Simulation summary

Calculations on Fe on Al's site in zinc-blende AlAs (F-43m) (charge -1, 4 unpaired electrons, no free-carrier scattering, 1e20 defects/cm³) with HSE06 (partly with r²SCAN force constants) + T-matrix and Boltzmann transport (remark: the same calculation in r2SCAN missed its lab check on dopants that give free carriers; the defect's scattering is probably a little low; leaves out scattering by the defect's spin or reorientation) yield a reduction in lattice thermal conductivity at 300 K of 53 % and an increase in thermal resistivity at 300 K of 11 m K/kW.
With r²SCAN + T-matrix and Boltzmann transport, we obtain for the oxygen monovacancy (V_O) in sapphire (aluminum oxide) (charge +2, no free-carrier scattering, 1e20 defects/cm³, averaged over directions) (remark: this method missed its lab check on dopants that give free carriers; the defect's scattering is probably a little low; a lower structure may have been missed; this charge state may not be the stable one) a reduction in lattice thermal conductivity at 300 K of 17 % and an increase in thermal resistivity at 300 K of 5.2 m K/kW.
With PBEsol (partly with r²SCAN force constants) + T-matrix and Boltzmann transport, we obtain for the phosphorus monovacancy (V_P) in zinc-blende aluminum phosphide (charge +1, no free-carrier scattering, 1e20 defects/cm³) (remark: the same calculation in r2SCAN missed its lab check on dopants that give free carriers; the defect's scattering is probably a little low; a lower structure may have been missed; this charge state may not be the stable one; rough, as an atom is too loosely held to be harmonic) a reduction in lattice thermal conductivity at 300 K of 65 % and an increase in thermal resistivity at 300 K of 23 m K/kW.
Calculations on Ta_In in zinc-blende indium phosphide (charge +2, no free-carrier scattering, 1e20 defects/cm³) with r²SCAN + T-matrix and Boltzmann transport (remark: this method missed its lab check on dopants that give free carriers; the defect's scattering is probably a little low) yield a reduction in lattice thermal conductivity at 300 K of 62 % and an increase in thermal resistivity at 300 K of 25 m K/kW.
With r²SCAN + T-matrix and Boltzmann transport, we obtain for F_O in zincite (zinc oxide) (charge +1, no free-carrier scattering, 1e20 defects/cm³, averaged over directions) (remark: this method missed its lab check on dopants that give free carriers; the defect's scattering is probably a little low) a reduction in lattice thermal conductivity at 300 K of 17 % and an increase in thermal resistivity at 300 K of 4.1 m K/kW.
With PBEsol (partly with r²SCAN force constants) + T-matrix and Boltzmann transport, we obtain for O_As in cubic gallium arsenide (neutral, 1 unpaired electron, O relaxed off the site, 1e20 defects/cm³) (remark: the same calculation in r2SCAN missed its lab check; leaves out scattering by the defect's spin or reorientation; rough, as it relaxed to another structure than r2SCAN's; that move may be an artifact of one k-point) a reduction in lattice thermal conductivity at 300 K of 34 % and an increase in thermal resistivity at 300 K of 14 m K/kW.
With HSE06 (partly with r²SCAN force constants) + T-matrix and Boltzmann transport, we obtain for Au_Sn in cassiterite (tin dioxide) (charge +1, no free-carrier scattering, 1e20 defects/cm³, averaged over directions) (remark: the same calculation in r2SCAN missed its lab check on dopants that give free carriers; the defect's scattering is probably a little low) a reduction in lattice thermal conductivity at 300 K of 15 % and an increase in thermal resistivity at 300 K of 3.6 m K/kW.
Calculations on Zn_Si in 4H-silicon carbide (P6₃mc, #186) (4H polytype, hexagonal (h) Si site, neutral, 2 unpaired electrons, 1e20 defects/cm³, averaged over directions) with r²SCAN + T-matrix and Boltzmann transport (remark: this method missed its lab check; leaves out scattering by the defect's spin or reorientation; rough, as its electronic state depends on the k-points) yield a reduction in lattice thermal conductivity at 300 K of 60 % and an increase in thermal resistivity at 300 K of 3.5 m K/kW.